First-principles data

[r²SCAN] single arsenic vacancy near the interface of fully strained In0.5Al0.5As on (001)-oriented In0.5Ga0.5As, 5.1 Å into the In0.5Al0.5As from interface 1, at a site bonded to 2 Al + 2 In, Fermi level at the VBM of In0.5Ga0.5As, against grey As (remark: one site in one model; the defect moves or rebonds away from this site; not converged with the cell's size; not checked against measurements): formation energy for a defect charge of -3 = 5.77 eV
[RPBE//rev-vdW-DF2] SiH3SiH2SiH2/Si-terminated CoSi2(111) with an Cl precoverage of 9.0 nm⁻², surface cell area 1.12 nm² (remark: the same calculation in rev-vdW-DF2 missed its lab check on clean surfaces; the surface itself rearranges; the layer rearranges into a higher form than its reference, and a lower one may exist; may include a further rebuilding of the surface): formation energy referenced to gas-phase SiH4 and H2 = 2.17 eV
[optB88-vdW//rev-vdW-DF2] Rh(CH2CHCH2)(CO) adsorbed on the Rh (100) facet (remark: the same calculation in rev-vdW-DF2 missed its lab check): formation energy w.r.t. Rh(s) + CH4(g) + H2O(g) + H2(g) = 3.02 eV
[HSE06] O at an interstitial site in amorphous In-Ga-Zn oxide (In:Ga:Zn = 1:4:1 at. ratio), at a site where it sits at charge 0 as a peroxide ion, one O bonded to Ga at 1.92 and 1.95 Å, the other O to Ga at 2.03 Å and Zn at 2.06 Å, EF at the CBM, referenced to ½O2 (remark: a learned potential made the glass; not checked against measurements, and a related check on crystals missed; a single hole may be bound too weakly; one site in one model; includes a lasting rearrangement of the glass): energy of formation for charge state -1 = -0.03 eV
[HISS] near-interface Ga_Hf in an a-HfO2/a-InGaZnO4 stack, 5.9 Å into the amorphous HfO2 from interface 2, at a site bonded to 7 O, Fermi level at the VBM of amorphous InGaZnO4, against α-Ga and hcp Hf (remark: one site in one model; a hybrid's energy for a metal is a doubtful reference; not checked against measurements): formation energy for a defect charge of +1 = 5.20 eV, formation energy for a defect charge of 0 = 7.85 eV, formation energy for a defect charge of -1 = 9.30 eV
[HISS] V_O near the Al2O3/Si(001) interface, 2.3 Å into the amorphous Al2O3 from interface 2, the lower (001) face of Si against Al2O3, at a site bonded to 3 Al, Fermi level at the VBM of Si, against O2 molecules (remark: one site in one model; not converged with the cell's size; a lower structure may be missing; not checked against measurements): formation energy for a defect charge of +2 = 4.04 eV
[rev-vdW-DF2] CH2 on Cp-precovered Mo(110) (2.3 Cp/nm²), surface cell area 1.75 nm² (remark: this method missed its lab check on clean surfaces): formation energy referenced to gas-phase CH4 and H2 = 0.24 eV
[RPBE//rev-vdW-DF2] Ni(CH3N(CH3)CH2C(CH3)O)(dmap) adsorbed on Al/Ni-terminated NiAl(110) precovered with 4.9 Al(CH3) per nm², 1.64 nm² cell, dmap: 1-dimethylamino-2-propoxide (remark: the same calculation in rev-vdW-DF2 missed its lab check on clean surfaces; close to its periodic image, so may depend on the cell's size): E_form (ref. Ni(s), CH4(g), H2O(g), NH3(g), H2(g)) = 16.50 eV, ΔΔE_ads vs. clean surface (positive = weaker binding) = 3.89 eV
[rev-vdW-DF2] AlH(CH3)/Al-terminated Al3Ti(110) with an Cl precoverage of 10.0 nm⁻², surface cell area 1.4 nm² (remark: this method missed its lab check on clean surfaces; the surface itself rearranges; the layer rearranges into a lower form than its reference; an adsorbed state may be short-lived; may include a further rebuilding of the surface): energy of formation from Al(s) and CH4(g) = 0.18 eV
[r2SCAN+rVV10//rev-vdW-DF2] CCCHC(C)O on η2-CuAl(001) with mixed Al/Cu termination (cell axes ordered b < c < a) (remark: the same calculation in rev-vdW-DF2 missed its lab check; the surface itself rearranges): formation energy referenced to gas-phase CH4, H2O and H2 = 8.25 eV
[r²SCAN] self-trapped holes (a peroxide at charge +2) in amorphous Ga-Zn oxide (Ga:Zn = 1:5), on atoms within a few Å of a valence-band-top O site, original O–Zn bonds 1.90/1.98/1.98/2.01 Å, Fermi level at the conduction band minimum, vs the pristine film (remark: a learned potential made the glass; not checked against measurements, and a related check on crystals missed; one site in one model; the holes would rather be in the valence band): energy of formation for charge state +2 = 2.91 eV
[rev-vdW-DF2] CH3CH adsorbed on Al/Cu-terminated θ-CuAl2(101) (remark: this method missed its lab check): formation energy referenced to gas-phase CH4 and H2 = 1.75 eV